With r2SCAN, we obtain for a Zn atom (bonded to 4 O; 3.57 Å from the defect) at interstitial H (charge -1; as a hydroxyl; nearest metals Zn at 2.2 Å, Zn at 2.5 Å, Ga at 2.7 Å, Ga at 2.8 Å and Ga at 3.0 Å) in amorphous Ga-Zn-O with Ga:Zn = 1:1 (remark: not checked against measurements; a learned potential made the glass; metals trap two of the electrons; without the cell's charged background, about 0.2 eV higher per unit of positive charge; with the core hole its sign may differ) an initial-state Zn 1s binding-energy shift (relative to its element's mean in the defect-free film) of 0.47 eV and an initial-state Zn 1s binding-energy shift (relative to the same atom without the defect) of -0.02 eV.
With HSE06 on r2SCAN geometries, we obtain for an O atom (bonded to 1 In, 1 Ga and 2 Zn at 1.85 to 2.41 Å) in amorphous In-Ga-Zn oxide (In:Ga:Zn = 1:3:2) (defect-free, quenched sample 8) (remark: such values missed their lab check; a learned potential made the glass) a quadrupole coupling C_Q of ¹⁷O of -2.28 MHz.
Calculations on an ordered monolayer of the carboxylic acid C12H24O2 (R-COOH → RCOO* + H*, R = undecyl, H* on a surface anion) on clean rutile SnO₂ (110) surface (areal density 4.66 nm⁻², 2-molecule supercell) with BEEF-vdW on rev-vdW-DF2 geometries (remark: this kind of calculation missed its lab check; sensitive to the slab's thickness; such changes were mostly too negative; not every molecule is bonded to the surface; protons moved, so the layer isn't quite the equation's product) yield a change in work function on coating (the step in the vacuum level, with no band bending) of -2.00 eV.
With PBEsol ΔSCF on HSE06 geometries, we obtain for an O atom (bonded to 3 Hf at 1.99 to 2.61 Å and 1 Ag at 2.35 Å; bonded to the added Ag; 1.2 Å into the amorphous HfO2 from the interface) at interstitial Ag (charge +1; 0.5 Å into the amorphous In3GaZn2O8 from the interface) in a stack of amorphous HfO₂/amorphous In₃GaZn₂O₈ heterostructure (remark: atoms' shifts narrowly missed their lab check; one small model of the interface; includes a wider rearrangement of the stack; atoms move off their sites) a core-level O 1s binding-energy shift (relative to the mean line inside the amorphous HfO2 without the defect) of 0.13 eV, an initial-state part of the O 1s shift (relative to the mean line inside the amorphous HfO2 without the defect) of 0.40 eV and a final-state (screening) part of the O 1s shift (relative to the mean line inside the amorphous HfO2 without the defect) of -0.27 eV.
Calculations on the gas-phase reaction SiHCl(CH₃)₂ + HCl → SiHCl₂CH₃ + CH₄ with transition-state theory with Eckart tunneling on ωB97M-V//ωB97X-D3(BJ) (remark: this method missed its lab check on rates) yield a log10 of the rate constant in cm³ molecule⁻¹ s⁻¹ (100 °C, high-pressure limit) of -35.3, a log10 of the rate constant in cm³ molecule⁻¹ s⁻¹ (200 °C, high-pressure limit) of -30.6, a log10 of the rate constant in cm³ molecule⁻¹ s⁻¹ (300 °C, high-pressure limit) of -27.6 and a log10 of the rate constant in cm³ molecule⁻¹ s⁻¹ (400 °C, high-pressure limit) of -25.4.
With r2SCAN on HSE06 geometries, we obtain for Pt replacing Hf in HZO (HfZrO₄) (Pc, monoclinic) (polar orthorhombic phase, Hf and Zr in alternate (001) planes, charge +1, spin 1/2, about C1 symmetry, nucleus: Pt with 6 O at 1.92 to 2.06 Å, part of the defect, 1.92 Å from the atom with the most spin) (remark: transition-metal guests' couplings missed their lab check; much of the isotropic part may be the PAW potential's error; the orbital term is left out, and may be large; in a test radical the isotropic part was over 25% off the all-electron value) an isotropic ¹⁹⁵Pt hyperfine coupling a of -408 MHz.
Calculations on a C atom (in C3H9O4Si; bonded to 2 H, O and C) of the adsorbed product of the step O-SiHMe(OEt)* + O3 → O-SiMe(OEt)(OOOH)* (earlier: SiHMe(OEt)2 binds at O-H and loses OEt as EtOH) on α-cristobalite SiO₂(101) surface with 4.9 single silanol groups per nm² (coverage = 0.61/nm2) with r2SCAN on r2SCAN+rVV10 geometries (remark: the product may have lower forms) yield a Bader charge of C (ground state) of 0.51 e, a Bader charge of C (with the core hole, counting its charge) of -0.57 e and an adsorbate's gain of Bader electrons with the core hole (which overstates the charge transfer) of 0.08.
With HSE06, we obtain for a pair made of Ta replacing Hf and N replacing O in monoclinic hafnia (P2₁/c, monoclinic) (4-fold Hf-coordinated O site, mean distance 2.20 Å, total magnetic moment 1 μB for q = -1 and 2 μB for q = -2) (remark: the pair isn't bound at some charges; such barriers missed their lab check, and real ones can be far lower) a classical capture barrier from the configuration-coordinate curves (electron capture at charge -1) of 0.10 eV and a Marcus capture barrier (electron capture at charge -1) of 0.10 eV.
Calculations on Ca and Si co-doped wurtzite AlN (16.7% and 16.7% of cation sites, respectively) (Al₃₂Ca₈Si₈N₄₈ SQS (one configuration), (0001) film strained biaxially by 0%, homogeneous +P to -P or reverse switching through the layered hexagonal structure) with r2SCAN (remark: not checked against measurements) yield a switching barrier of 485.5 meV per formula unit, an energy of the reversed state relative to the start, with the dopants left in place of -7.9 meV per formula unit and a spontaneous polarization (half the charge switched along c) of 127.1 μC/cm².
Calculations on an O atom (bonded to 3 In and 1 Zn at 1.98 to 2.34 Å) in amorphous In-Zn-O with In:Zn = 2:1 (pristine, quenched model 3) with r2SCAN (remark: such values missed their lab check; a learned potential made the glass) yield a quadrupole coupling C_Q of ¹⁷O of -1.91 MHz and a field-gradient asymmetry η of 0.80.
With harmonic transition-state theory on optB88-vdW//rev-vdW-DF2, we obtain for the reaction Ti(CH3)2Cp2* → Ti(CH3)2(Cp)* + (Cp)* on Si-terminated C54-TiSi2(111) precovered with 8.8 Si per nm² (periodic surface cell of 1.82 square nanometres) (remark: the same calculation in rev-vdW-DF2 missed its lab check on clean surfaces' barriers; the search may have missed a lower arrangement of the layer; may be too fast, as any rise to the separated fragments isn't counted) a log10 of the reaction probability per collision from the gas (300 °C) of -8.9.
Calculations on vacancy-mediated Mg diffusion in cubic hafnium mononitride (HfN) (Fm3̄m, cubic) (occupying the Hf lattice site, associated with a missing Hf atom) with PBEsol on r2SCAN geometries (remark: not checked against measurements) yield a solute-vacancy binding energy (positive if they attract) of 0.02 eV.
Calculations on a Se vacancy with added 2 H near the interface of amorphous Al2O3 on monolayer WSe2 (1.6 Å into the monolayer WSe2 from interface 1) with TASK (remark: one site in one model; includes a wider rearrangement of the stack; the same calculation in HSE06 missed its lab check) yield a transition level above valence band of monolayer WSe2 (+2/+1) of 0.30 eV, a transition level above valence band of monolayer WSe2 (+1/0) of 0.78 eV, a transition level above valence band of monolayer WSe2 (0/-1) of 1.28 eV, a transition level above valence band of monolayer WSe2 (0/-2) of 1.16 eV and a transition level above valence band of monolayer WSe2 (-1/-2) of 1.05 eV.
Calculations on the band of the Ga-O stretch of OH bonded to Ga (6 modes per cell) on (110) face of GaAs whose topmost Ga atoms each carry one OH and whose topmost As atoms each carry one H (slab model with a cell area of 1.4 nm²) with r2SCAN+rVV10 yield a mean length of the stretching bonds of 1.822 Å and a Cartesian force constant between the bond's two atoms (along the bond) of 17.2 eV/Å².
With LAK on r2SCAN geometries, we obtain for a Zn atom (bonded to 4 O; 3.98 Å from the defect) at an O vacancy holding one H (charge -1; as H on metal; the missing O was bonded to 2 In, 1 Ga and 1 Zn; nearest metals Zn at 2.0 Å, Ga at 2.1 Å, In at 2.3 Å, In at 2.5 Å and In at 3.2 Å) in amorphous In-Ga-Zn-O (In:Ga:Zn = 3:1:1) (remark: such values missed their lab check; a learned potential made the glass; it may ionize in a larger cell; metals trap two of the electrons, and in HSE06 such forms are almost never as stable as charge +1) a quadrupole coupling C_Q of ⁶⁷Zn of 8.5 MHz.
Calculations on polar orthorhombic (Pca21) Hf0.5Zr0.5O2 with Ce on 12.5% of the cation sites (clamped to the polar phase's (111) plane at +2% biaxial strain, in its own lowest orientation, one quasi-random Hf14Zr14Ce4O64 cell) with HSE06 on r2SCAN+rVV10 geometries (remark: not checked against measurements) yield a highest filled level relative to the polar Pca21 film's (aligned at the anions) of 0.00 eV and a lowest empty level relative to the polar Pca21 film's (aligned at the anions) of 0.00 eV.
With RPBE on rescaled r2SCAN geometries, we obtain for the Mn_Mo-C_i pair in cubic molybdenum (Mo) (Im3̄m, cubic) (108-atom host supercell) (remark: not checked against measurements; the functionals find different magnetic states; the interaction reaches far, so further shells and periodic images may matter) a binding energy (of the most stable configuration found, positive if they attract) of 0.790 eV.
With HSE06 on r2SCAN geometries, we obtain for an In atom (bonded to 5 O; 3.70 Å from the defect) at an O vacancy holding one H (charge +1; as H on metal; the missing O was bonded to 1 In and 2 Ga; nearest metals Ga at 1.7 Å, In at 2.1 Å, Ga at 2.3 Å, Ga at 3.2 Å and Ga at 3.4 Å) in amorphous In-Ga-O with In:Ga = 1:5 (remark: such values missed their lab check, which had only other elements; a learned potential made the glass) a quadrupole coupling C_Q of ¹¹⁵In of 337 MHz.
With PBEsol on r2SCAN geometries, we obtain for Ta-site Bi in amorphous Ta₄N (arithmetic mean over sites) (remark: not checked against measurements; a learned potential made the glass; other atoms move most in some hops; some hops differ from the host atom's; only 2 sites gave a value; sites were chosen for an easy hop of the host's atom) an activation energy of the vacancy hop relative to Ta's own (barrier difference less binding) of -0.55 eV.
Calculations on a pair made of a C-site vacancy and vanadium replacing Si in 4H-silicon carbide (on the hexagonal C and hexagonal Si sites, magnetic moment 1 μB in the +2 charge state and 2 μB in the +1 state, metastable configuration at charge +2) with HISS (remark: such values missed their lab check) yield an emission width at 0 K (electron capture at charge +2) of 0.39 eV.
With DD-PBE0, we obtain for F-doped amorphous In-Ga-O (one F_O, In:Ga = 1:2) (at an O site originally bonded to Ga at 1.79 Å, Ga at 1.83 Å) (remark: a learned potential made the glass; not checked against measurements; one site in one model; a lower form exists) a Fermi level, counted upwards from the conduction band minimum, at which the ion takes two electrons and parts into a neutral O vacancy and a distant ion (charge +1) of -0.58 eV.
With rev-vdW-DF2, we obtain for Ti/RuAl(110) (single adatom, bare surface) a distance to the nearest Ru atom (at its lowest site) of 2.26 Å, a height above the clean surface's outermost atom (at its lowest site) of 1.71 Å, a Bader charge (at its lowest site) of 0.82 e and a magnitude of its Hirshfeld spin moment (at its lowest site) of 0.00 μB.
Calculations on the gas-phase abstraction Al(CH3)3 + CF3 → Al(CH2)(CH3)2 + CHF3 with CCSD(T)//ωB97X-D3(BJ) yield a reaction enthalpy at 298 K of -38.9 kJ/mol.
Calculations on a Ru atom (bonded to 4 C, and to 4 W of the surface) of intact adsorbed (benzene)(1,3-cyclohexadiene)ruthenium on clean (110) surface of tungsten (coverage = 0.88/nm2) with RPBE ΔSCF on r2SCAN+rVV10 geometries (remark: its lab check passed, but had no case like this; partly dissociated, with a bond stretched by over 18%; its calibration, in a metal, may not carry over; less sure for a transition metal in a compound) yield a core-level Ru 3d5/2 binding energy (from the Fermi level, calibrated to one measured line) of 279.54 eV.
Calculations on the surface reaction HCO_ad → CH_ad + O_ad on Si-terminated Mo₃Si(110) in the presence of 11.1 coadsorbed C per nm² (periodic surface cell of 1.35 square nanometres) with harmonic transition-state theory on optB88-vdW//rev-vdW-DF2 (remark: the same calculation in rev-vdW-DF2 missed its lab check on clean surfaces' barriers; the surface itself rearranges; the layer rearranges into a lower form than its reference; the layer has a lower arrangement that the search missed; counts from the reactant's rearranged layer; may include a further rebuilding of the surface) yield a log10 of the forward rate constant in s⁻¹ (200 °C) of 3.9, a log10 of the forward rate constant in s⁻¹ (300 °C) of 5.6 and a log10 of the forward rate constant in s⁻¹ (400 °C) of 6.8.
With r2SCAN+rVV10//rev-vdW-DF2, we obtain for an adlayer of CH₃O on Al-terminated D023-ZrAl₃(110) (periodic surface cell of 1.47 square nanometres) (remark: not checked against measurements; the surface itself rearranges; at best metastable in rev-vdW-DF2; may be far too high, as forms that rebuild the surface were set aside) a mean formation energy per adsorbate (12.2 per nm², against CH4(g), H2O(g) and H2(g)) of 0.04 eV and a mean formation energy per adsorbate (16.3 per nm², against CH4(g), H2O(g) and H2(g)) of 0.99 eV.
With r2SCAN, we obtain for Si replacing La in hexagonal lanthana (N↑ − N↓ equivalent to 1 μB at q = 0 and 0 μB at q = -1, higher-lying local minimum at q = 0) (remark: one charge is never the lowest (negative U); this method missed its lab check) a transition level above valence band (0/-1) of 2.96 eV and a transition level below conduction band (0/-1) of 1.27 eV.
With HSE06, we obtain for Se replacing O in monoclinic zirconium dioxide (charge +1, spin 1/2, on the O site with 3 Zr at a mean 2.09 Å, about C1 symmetry, nucleus: O with 3 Zr at 2.09 to 2.20 Å, 2.58 Å from the atom with the most spin) (remark: this charge is never the stable one) a net p spin on the atom (in its PAW sphere) of 0.035 electrons.
Calculations on a pair made of a B-site vacancy and antisite As on the B sublattice in zinc-blende boron arsenide (most stable configuration of each charge state) with DD-r2SCAN (remark: the spin is unsure; not checked against measurements) yield a relaxation volume (charge +1, Fermi level at the valence band top) of 14.5 Å³, a relaxation volume (charge +1, Fermi level at the conduction band bottom) of 13.5 Å³, a slope of the formation energy with tensile biaxial strain in the (001) plane (charge +1, Fermi level at the valence band top, minimum over orientations) of -241 meV/%, a slope of the formation energy with tensile biaxial strain in the (001) plane (charge +1, Fermi level at the valence band top, maximum over orientations) of -124 meV/%, a slope of the formation energy with tensile strain under uniaxial stress along [110] (charge +1, Fermi level at the valence band top, minimum over orientations) of -130 meV/% and a slope of the formation energy with tensile strain under uniaxial stress along [110] (charge +1, Fermi level at the valence band top, maximum over orientations) of -58 meV/%.
Calculations on a wurtzite-phase ZnO(0001) film with top and bottom RuAl(110) electrodes shorted together (8 cation layers thick, CsCl-type RuAl strained to match the film, abrupt interfaces, single domain) with HSE06 band edges on the r2SCAN+rVV10 line-up (remark: this method missed its lab check; the electrode is strained by up to 6.2%; an electrode reconstructed; carriers spilled into the film in r2SCAN+rVV10, so barriers and fields reflect a pinned band edge, not the interface) yield an electron barrier (interface that the polarization points away from) of -0.57 eV, an electron barrier (interface that the polarization points toward) of 0.66 eV, a hole barrier (interface that the polarization points away from) of 3.12 eV and a hole barrier (interface that the polarization points toward) of 1.89 eV.
Calculations on the reactant complex of the gas-phase protolysis Al(C2H5)2(CH3O) + CH3OH → Al(C2H5)(CH3O)2 + C2H6 (singlet) with PBE0-D3(BJ)//ωB97X-D3(BJ) (remark: not checked against measurements) yield an enthalpy at 298 K relative to the separated reactants of -81.3 kJ/mol.
With r2SCAN, we obtain for an O atom (bonded to 2 In and 3 Zn at 2.08 to 2.29 Å) in amorphous In-Zn-O with In:Zn = 1:2 (pristine, quenched model 7) (remark: such values missed their lab check; a learned potential made the glass) a quadrupole coupling C_Q of ¹⁷O of -2.58 MHz and a field-gradient asymmetry η of 0.69.